{"formula": "ordered WS1.5Se0.5", "sg": "Cm", "case": "2D form, number of layers: 2", "xc": "DFT-LDA", "computed E_g^dir [eV]": 1.510}
{"formula": "ZrTiS4", "sg": "P21/m", "case": "(010) surface, 5.5 Å film", "xc": "HSE06 hybrid DFT", "computed E_g^dir [eV]": 1.341}